First-principles data

crystal	system	method	remark	result
the reaction SiH2I2* → SiH2I* + I* on Si-terminated tetragonal MoSi2(112) precovered with 9.7 CO per nm²	1.24 nm² cell	harmonic transition-state theory on RPBE//rev-vdW-DF2	the surface itself rearranges; the layer rearranges into a lower form than its reference; an adsorbed state may be short-lived; the layer has a lower arrangement that the search missed; the barrier may be too high, as the path starts above the reactants' lowest state; counts from the reactant's rearranged layer; the top may be too high, as its layer is in a higher form than the reactant's; may include a further rebuilding of the surface; the reactant is unbound in this method, so this means little	log10 of the rate constant of the forward reaction in s⁻¹ at 200 °C -14.5; log10 of the rate constant of the forward reaction in s⁻¹ at 300 °C -9.9; log10 of the rate constant of the forward reaction in s⁻¹ at 400 °C -6.6
the reaction Ru(cymene)(chd)* → Ru(chd)* + cymene* on Ru(10-11)	chd: 1,3-cyclohexadiene, cymene: p-cymene	harmonic transition-state theory on r²SCAN+rVV10//rev-vdW-DF2	the same calculation in rev-vdW-DF2 missed its lab check on barriers; the program warned about an electronic state; the path may rise further; only an estimate, as no saddle converged	log10 of the rate constant of the forward reaction in s⁻¹ at 200 °C -1.7; log10 of the rate constant of the forward reaction in s⁻¹ at 300 °C 0.8; log10 of the rate constant of the forward reaction in s⁻¹ at 400 °C 2.6; log10 of the probability of reaction per surface impingement from the gas at 300 °C 0.0
reaction Ni(CH3CH(CH2)CH3)(tmeda)Cl* → Ni(CH3C(CH2)CH3)(tmeda)Cl* + H* on Al-terminated Ni2Al3(10-11)	tmeda: tetramethylethylenediamine	harmonic transition-state theory on RPBE//rev-vdW-DF2	further bonds break past the saddle	log10 of the rate constant of the forward reaction in s⁻¹ at 200 °C 3.7; log10 of the rate constant of the forward reaction in s⁻¹ at 300 °C 5.4; log10 of the rate constant of the forward reaction in s⁻¹ at 400 °C 6.6
reaction CO* → C* + O* on Al/Co-terminated CoAl(110) precovered with 6.6 O per nm²	0.91 nm² cell	harmonic transition-state theory on r²SCAN+rVV10//rev-vdW-DF2	the same calculation in rev-vdW-DF2 missed its lab check on clean surfaces' barriers; the energy of spin polarization is rev-vdW-DF2's; the program warned about an electronic state; the slab's lower magnetic state isn't used	log10 of the rate constant of the forward reaction in s⁻¹ at 200 °C -5.1; log10 of the rate constant of the forward reaction in s⁻¹ at 300 °C -2.1; log10 of the rate constant of the forward reaction in s⁻¹ at 400 °C 0.0
step CCHCHCHC* → CHCHC* + CHC* on the θ phase of CuAl2, (101) facet, Al/Cu-terminated	-	harmonic transition-state theory on optB88-vdW//rev-vdW-DF2	the same calculation in rev-vdW-DF2 missed its lab check on barriers; the barrier may be too low, as DFT didn't follow the whole path	log10 of the rate constant of the forward reaction in s⁻¹ at 200 °C 1.1; log10 of the rate constant of the forward reaction in s⁻¹ at 300 °C 3.3; log10 of the rate constant of the forward reaction in s⁻¹ at 400 °C 4.9; log10 k_b (s⁻¹ per site, unit coverages) at 300 °C 6.6
reaction Co(iPr-amd)2* → Co(CH3CH(CH3)NC(CH3)NC(CH3)CH3)(iPr-amd)* + H* on Co/Si-terminated CoSi(100) precovered with 10.2 H per nm²	1.56 nm² cell, iPr-amd: N,N'-diisopropylacetamidinate	harmonic transition-state theory on RPBE//rev-vdW-DF2	close to its periodic image, so may depend on the cell's size; the barrier may be far too high, as the path may not begin at the reactant's lowest pose; may be too fast, as any rise to the separated fragments isn't counted; may be bound too weakly, as this method favours another spin; the reactant is unbound in this method, so this means little	log10 of the rate constant of the forward reaction in s⁻¹ at 200 °C 5.8; log10 of the rate constant of the forward reaction in s⁻¹ at 300 °C 7.1; log10 of the rate constant of the forward reaction in s⁻¹ at 400 °C 8.0
loss of one Cl atom from adsorbed MoO2Cl2 to the Mo(321) surface, leaving MoO2Cl* and Cl*, at a silicon precoverage of 5.4 atoms per nm²	1.11 nm² cell	harmonic transition-state theory on RPBE//rev-vdW-DF2	it may split as it lands; the barrier may be too high, as the path starts above the reactants' lowest state; may be too fast, as any rise to the separated fragments isn't counted	log10 of the rate constant of the forward reaction in s⁻¹ at 200 °C 8.4; log10 of the rate constant of the forward reaction in s⁻¹ at 300 °C 9.3; log10 of the rate constant of the forward reaction in s⁻¹ at 400 °C 9.9
*HCHO → *CH2 + *O on CO*-precovered Rh(111), 9.9 CO* nm⁻²	1.01 nm² cell	harmonic transition-state theory on rev-vdW-DF2	this method missed its lab check on clean surfaces' barriers	log10 of the rate constant of the forward reaction in s⁻¹ at 200 °C -3.3; log10 of the rate constant of the forward reaction in s⁻¹ at 300 °C -0.6; log10 of the rate constant of the forward reaction in s⁻¹ at 400 °C 1.3; log10 k_b (s⁻¹ per site, unit coverages) at 300 °C 2.9; log₁₀ of the reaction probability per gas-surface collision at 300 °C, without blocking by the layer -11.1
the reaction RuCp2* → Ru(Cp)* + (Cp)* on Al-terminated RuAl(100) precovered with 5.0 C2H5 per nm²	1.61 nm² cell	harmonic transition-state theory on optB88-vdW//rev-vdW-DF2	the same calculation in rev-vdW-DF2 missed its lab check on clean surfaces' barriers; a lower path may have been missed; DFT didn't follow the whole path; may be too fast, as any rise to the separated fragments isn't counted	log10 of the rate constant of the forward reaction in s⁻¹ at 200 °C -19.4; log10 of the rate constant of the forward reaction in s⁻¹ at 300 °C -14.0; log10 of the rate constant of the forward reaction in s⁻¹ at 400 °C -10.2; log₁₀ of the reaction probability per gas-surface collision at 300 °C, without blocking by the layer -25.2
reaction Al(CH3CH(CH2)CH3)2(N(CH3)2)* → Al(CH3CH(CH2)CH3)(N(CH3)2)* + CH3CH(CH2)CH3* on Al-terminated D023-ZrAl3(110)	-	harmonic transition-state theory on r²SCAN+rVV10//rev-vdW-DF2	the same calculation in rev-vdW-DF2 missed its lab check on barriers; no saddle was found on the path	log10 of the rate constant of the forward reaction in s⁻¹ at 200 °C 11.9; log10 of the rate constant of the forward reaction in s⁻¹ at 300 °C 12.1; log10 of the rate constant of the forward reaction in s⁻¹ at 400 °C 12.2; log10 k_b (s⁻¹ per site, unit coverages) at 300 °C 7.6; log10 of the probability of reaction per surface impingement from the gas at 300 °C 0.0
reaction CH4* → CH3* + H* on Si-terminated MnP-type RhSi(011) (axes b < a < c) precovered with 8.8 CH3 per nm²	1.58 nm² cell	harmonic transition-state theory on rev-vdW-DF2	this method missed its lab check on clean surfaces' barriers; the layer rearranges into a lower form than its reference; the layer has a lower arrangement that the search missed; the barrier may be too high, as the path starts above the reactants' lowest state; counts from the reactant's rearranged layer; the top may be too high, as its layer is in a higher form than the reactant's; the search may have missed a lower arrangement of the layer; the barrier may be too low, as DFT didn't follow the whole path	log10 of the rate constant of the forward reaction in s⁻¹ at 200 °C -9.7; log10 of the rate constant of the forward reaction in s⁻¹ at 300 °C -6.5; log10 of the rate constant of the forward reaction in s⁻¹ at 400 °C -4.1
the reaction SiCl* + H* → HCl* + Si* on Si-terminated tetragonal WSi2(112) precovered with 14.5 O per nm²	1.24 nm² cell	harmonic transition-state theory on optB88-vdW//rev-vdW-DF2	the same calculation in rev-vdW-DF2 missed its lab check on clean surfaces' barriers; the surface itself rearranges; the layer rearranges into a higher form than its reference, and a lower one may exist; the layer rearranges into a lower form than its reference; the layer has a lower arrangement that the search missed; the barrier may be too high, as the path starts above the reactants' lowest state; may include a further rebuilding of the surface; may be too fast, as any rise to the separated fragments isn't counted	log10 of the forward rate constant in site⁻¹ s⁻¹ at 200 °C and unit coverages -9.9; log10 of the forward rate constant in site⁻¹ s⁻¹ at 300 °C and unit coverages -5.9; log10 of the forward rate constant in site⁻¹ s⁻¹ at 400 °C and unit coverages -3.0
the reaction SiCl2I2* → SiClI2* + Cl* on Si-terminated ZrSi2(021) (axes c < a < b)	-	harmonic transition-state theory on rev-vdW-DF2	this method missed its lab check on barriers; the path may rise further; only an estimate, as no saddle converged	log10 of the rate constant of the forward reaction in s⁻¹ at 200 °C 10.2; log10 of the rate constant of the forward reaction in s⁻¹ at 300 °C 10.5; log10 of the rate constant of the forward reaction in s⁻¹ at 400 °C 10.7; log10 k_b (s⁻¹ per site, unit coverages) at 300 °C -2.3; log10 of the probability of reaction per surface impingement from the gas at 300 °C -0.1
the reaction Si3H8* → SiH3SiH2SiH2* + H* on Si-terminated NbSi2(10-12) precovered with 7.8 CH3O per nm²	1.53 nm² cell	harmonic transition-state theory on RPBE//rev-vdW-DF2	the surface itself rearranges; an adsorbed state may be short-lived; it may split as it lands; the barrier may be too high, as the path starts above the reactants' lowest state; the layer rearranges into a higher form than its reference, and a lower one may exist; the reactant is unbound in this method, so this means little	log10 of the rate constant of the forward reaction in s⁻¹ at 200 °C -18.3; log10 of the rate constant of the forward reaction in s⁻¹ at 300 °C -13.3; log10 of the rate constant of the forward reaction in s⁻¹ at 400 °C -9.7
*Hf(NH)Cl2 + *H → *Hf(NH)Cl + *HCl on the mixed Hf/N-terminated HfN(100) surface	-	harmonic transition-state theory on RPBE//rev-vdW-DF2	the path's real top is probably higher; a lower minimum lies just before the saddle; only an estimate, as no saddle converged; a reactant or product has no intact minimum	log10 of the forward rate constant in site⁻¹ s⁻¹ at 200 °C and unit coverages -15.9; log10 of the forward rate constant in site⁻¹ s⁻¹ at 300 °C and unit coverages -10.7; log10 of the forward rate constant in site⁻¹ s⁻¹ at 400 °C and unit coverages -7.1
decomposition of adsorbed SiH3F to adsorbed SiH2F and adsorbed H on silicon-terminated HfSi(210) (indexed with b < c < a)	-	harmonic transition-state theory on rev-vdW-DF2	this method missed its lab check on barriers	log10 of the rate constant of the forward reaction in s⁻¹ at 200 °C 10.9; log10 of the rate constant of the forward reaction in s⁻¹ at 300 °C 11.4; log10 of the rate constant of the forward reaction in s⁻¹ at 400 °C 11.7; log10 k_b (s⁻¹ per site, unit coverages) at 300 °C 12.3; log10 of the probability of reaction per surface impingement from the gas at 300 °C 0.0
the reaction MoNBr3* → MoNBr2* + Br* on Mo/N-terminated β-Mo2N(001)	-	harmonic transition-state theory on rev-vdW-DF2	this method missed its lab check on barriers	log10 of the rate constant of the forward reaction in s⁻¹ at 200 °C 12.1; log10 of the rate constant of the forward reaction in s⁻¹ at 300 °C 12.1; log10 of the rate constant of the forward reaction in s⁻¹ at 400 °C 12.2; log10 k_b (s⁻¹ per site, unit coverages) at 300 °C 10.9
dissociation of Al(Me-amd)(CH3)* into Al(CH3)* and Me-amd* on Co(0001)	Me-amd: N,N'-dimethylacetamidinate	harmonic transition-state theory on optB88-vdW//rev-vdW-DF2	the same calculation in rev-vdW-DF2 missed its lab check on barriers	log10 of the rate constant of the forward reaction in s⁻¹ at 200 °C 8.1; log10 of the rate constant of the forward reaction in s⁻¹ at 300 °C 8.8; log10 of the rate constant of the forward reaction in s⁻¹ at 400 °C 9.3; log10 k_b (s⁻¹ per site, unit coverages) at 300 °C 10.9
SiF3CH3(ads) → CH3(ads) + SiF3(ads) on mixed-terminated (Si/Ti) Ti5Si3(0001)	-	harmonic transition-state theory on RPBE//rev-vdW-DF2	the program warned about an electronic state	log10 of the rate constant of the forward reaction in s⁻¹ at 200 °C 2.7; log10 of the rate constant of the forward reaction in s⁻¹ at 300 °C 4.5; log10 of the rate constant of the forward reaction in s⁻¹ at 400 °C 5.7; log10 k_b (s⁻¹ per site, unit coverages) at 300 °C -2.4; log10 of the probability of reaction per surface impingement from the gas at 300 °C -9.5
acetylacetonate release AlH(acac)* → AlH* + acac* on platinum (111)	acac: acetylacetonate	harmonic transition-state theory on optB88-vdW//rev-vdW-DF2	the same calculation in rev-vdW-DF2 missed its lab check on barriers; a pose with a barely broken bond is lower; DFT didn't follow the whole path	log10 of the rate constant of the forward reaction in s⁻¹ at 200 °C -0.8; log10 of the rate constant of the forward reaction in s⁻¹ at 300 °C 1.9; log10 of the rate constant of the forward reaction in s⁻¹ at 400 °C 3.7
reaction NiCp(NO)* → Ni(cyclo[CCHCHCHCH])(NO)* + H* on Al/Ni-terminated NiAl(110) precovered with 6.4 CH3 per nm²	0.94 nm² cell	harmonic transition-state theory on RPBE//rev-vdW-DF2	the layer rearranges into a higher form than its reference, and a lower one may exist; may be too fast, as any rise to the separated fragments isn't counted; the reactant is unbound in this method, so this means little	log10 of the rate constant of the forward reaction in s⁻¹ at 200 °C -14.6; log10 of the rate constant of the forward reaction in s⁻¹ at 300 °C -9.8; log10 of the rate constant of the forward reaction in s⁻¹ at 400 °C -6.4
reaction SiH3CH3* → CH3* + SiH3* on Si-terminated IrSi(011) (axes b < a < c) precovered with 4.4 PF3 per nm²	1.57 nm² cell	harmonic transition-state theory on r²SCAN+rVV10//rev-vdW-DF2	the same calculation in rev-vdW-DF2 missed its lab check on clean surfaces' barriers	log10 of the rate constant of the forward reaction in s⁻¹ at 200 °C -7.1; log10 of the rate constant of the forward reaction in s⁻¹ at 300 °C -4.1; log10 of the rate constant of the forward reaction in s⁻¹ at 400 °C -2.0; log₁₀ of the reaction probability per gas-surface collision at 300 °C, without blocking by the layer -16.8
surface reaction CCHCCH(O)CH2CH2CC_ads → CCCH2CH2CH(C)O_ads + CHC_ads over Ir(100)	-	harmonic transition-state theory on rev-vdW-DF2	this method missed its lab check on barriers	log10 of the rate constant of the forward reaction in s⁻¹ at 200 °C -1.2; log10 of the rate constant of the forward reaction in s⁻¹ at 300 °C 1.3; log10 of the rate constant of the forward reaction in s⁻¹ at 400 °C 3.2; log10 k_b (s⁻¹ per site, unit coverages) at 300 °C -0.2
the reaction SiHI2* → SiHI* + I* on Ru/Si-terminated CsCl-type RuSi(110) precovered with 14.4 Si per nm²	0.97 nm² cell	harmonic transition-state theory on optB88-vdW//rev-vdW-DF2	the same calculation in rev-vdW-DF2 missed its lab check on clean surfaces' barriers	log10 of the rate constant of the forward reaction in s⁻¹ at 200 °C 8.4; log10 of the rate constant of the forward reaction in s⁻¹ at 300 °C 9.1; log10 of the rate constant of the forward reaction in s⁻¹ at 400 °C 9.7
the reaction Al(acac)Cl2* → Al(acac)Cl* + Cl* on Al/Cu-terminated η2-CuAl(001) (axes b < c < a)	acac: acetylacetonate	harmonic transition-state theory on RPBE//rev-vdW-DF2	the saddle has no imaginary mode on a rigid slab	log10 of the rate constant of the forward reaction in s⁻¹ at 200 °C 12.3; log10 of the rate constant of the forward reaction in s⁻¹ at 300 °C 12.3; log10 of the rate constant of the forward reaction in s⁻¹ at 400 °C 12.3; log10 k_b (s⁻¹ per site, unit coverages) at 300 °C 7.7; log10 of the probability of reaction per surface impingement from the gas at 300 °C -3.1
reaction Al(CH3CH(CH2)CH3)3* → Al(CH3CH(CH2)CH3)2* + CH3CH(CH2)CH3* on Al/Sc-terminated Al3Sc(111) precovered with 3.4 N(CH3)2 per nm²	2.03 nm² cell	harmonic transition-state theory on optB88-vdW//rev-vdW-DF2	the same calculation in rev-vdW-DF2 missed its lab check on clean surfaces' barriers; the layer rearranges into a higher form than its reference, and a lower one may exist; the barrier may be far too high, as the top wasn't joined to the reactant; getting through the layer probably has a higher barrier; no saddle, as the path falls straight to the products; may be too fast, as any rise to the separated fragments isn't counted	log10 of the rate constant of the forward reaction in s⁻¹ at 200 °C 5.7; log10 of the rate constant of the forward reaction in s⁻¹ at 300 °C 6.4; log10 of the rate constant of the forward reaction in s⁻¹ at 400 °C 6.9; log₁₀ of the reaction probability per gas-surface collision at 300 °C, without blocking by the layer -5.9
Si2Cl6* dissociation to 2 SiCl3* on the Si termination of Mo3Si(110), precovered with 5.9 Br per nm²	1.35 nm² cell	harmonic transition-state theory on RPBE//rev-vdW-DF2	the layer rearranges into a higher form than its reference, and a lower one may exist; a lower path may have been missed; may be too fast, as any rise to the separated fragments isn't counted; further bonds break past the saddle; the reactant is unbound in this method, so this means little	log10 of the rate constant of the forward reaction in s⁻¹ at 200 °C -28.4; log10 of the rate constant of the forward reaction in s⁻¹ at 300 °C -21.3; log10 of the rate constant of the forward reaction in s⁻¹ at 400 °C -16.3
bond scission in TaCl5* yielding TaCl4* + Cl* on Si-terminated TaSi2(10-12) after adsorption of an additional 11.8 Si atoms nm⁻²	1.53 nm² cell	harmonic transition-state theory on r²SCAN+rVV10//rev-vdW-DF2	the same calculation in rev-vdW-DF2 missed its lab check on clean surfaces' barriers; a ligand has nearly left the adsorbed molecule; may be too fast, as any rise to the separated fragments isn't counted	log10 of the rate constant of the forward reaction in s⁻¹ at 200 °C 12.2; log10 of the rate constant of the forward reaction in s⁻¹ at 300 °C 12.3; log10 of the rate constant of the forward reaction in s⁻¹ at 400 °C 12.3
reaction Si2H6* → 2 SiH3* on Ni/Si-terminated NiSi(010) (axes b < a < c)	-	harmonic transition-state theory on RPBE//rev-vdW-DF2	an adsorbate has partly split	log10 of the rate constant of the forward reaction in s⁻¹ at 200 °C 9.3; log10 of the rate constant of the forward reaction in s⁻¹ at 300 °C 10.0; log10 of the rate constant of the forward reaction in s⁻¹ at 400 °C 10.4